Computed values

[r2SCAN+rVV10] amorphous Al54Hf46 oxynitride with 17% N (remark: a learned potential made the glass; this method failed its lab check; its conductivities tend to be low): k_AF (T = 100 K) = 0.354 W m⁻¹ K⁻¹, k_AF (T = 150 K) = 0.529 W m⁻¹ K⁻¹, k_AF (T = 200 K) = 0.669 W m⁻¹ K⁻¹, k_AF (T = 250 K) = 0.776 W m⁻¹ K⁻¹, k_AF (T = 400 K) = 0.960 W m⁻¹ K⁻¹, k_AF (T = 500 K) = 1.02 W m⁻¹ K⁻¹
[r2SCAN+rVV10] germanium-arsenic-tellurium glass (41 at.% Ge, 28 at.% As and 31 at.% Te) (remark: a learned potential made the glass; this method failed its lab check; its conductivities tend to be low): k_AF (T = 600 K) = 0.182 W m⁻¹ K⁻¹
[r2SCAN+rVV10] Bi16.7Ta16.7O66.7 glass (remark: a learned potential made the glass; this method failed its lab check; its conductivities tend to be low): k_AF (T = 100 K) = 0.295 W m⁻¹ K⁻¹, k_AF (T = 150 K) = 0.396 W m⁻¹ K⁻¹, k_AF (T = 200 K) = 0.471 W m⁻¹ K⁻¹, k_AF (T = 250 K) = 0.526 W m⁻¹ K⁻¹, k_AF (T = 400 K) = 0.616 W m⁻¹ K⁻¹, k_AF (T = 500 K) = 0.645 W m⁻¹ K⁻¹
[r2SCAN+rVV10] Zr27.9Y6.5O65.6 glass (remark: a learned potential made the glass; this method failed its lab check; its conductivities tend to be low): k_AF (T = 600 K) = 1.17 W m⁻¹ K⁻¹
[r2SCAN+rVV10] an amorphous solid of 15.0% Ga, 25.0% Ge, 60.0% Se by atoms (remark: a learned potential made the glass; this method failed its lab check; its conductivities tend to be low): k_AF (T = 600 K) = 0.194 W m⁻¹ K⁻¹
[r2SCAN+rVV10] amorphous C75H15B10 at 2.943 g/cm³ (remark: a learned potential made the glass; the glass is under strong stress; this method failed its lab check; its conductivities tend to be low): k_AF (T = 100 K) = 0.460 W m⁻¹ K⁻¹, k_AF (T = 150 K) = 0.898 W m⁻¹ K⁻¹, k_AF (T = 200 K) = 1.35 W m⁻¹ K⁻¹, k_AF (T = 250 K) = 1.77 W m⁻¹ K⁻¹, k_AF (T = 400 K) = 2.67 W m⁻¹ K⁻¹, k_AF (T = 500 K) = 3.04 W m⁻¹ K⁻¹
[r2SCAN+rVV10] Zr30.3Hf3O66.7 glass (remark: a learned potential made the glass; this method failed its lab check; its conductivities tend to be low): k_AF (T = 600 K) = 1.23 W m⁻¹ K⁻¹
[r2SCAN+rVV10] SiC1.5 glass (2.815 g/cm3) (remark: a learned potential made the glass; this method failed its lab check; its conductivities tend to be low): k_AF (T = 600 K) = 1.61 W m⁻¹ K⁻¹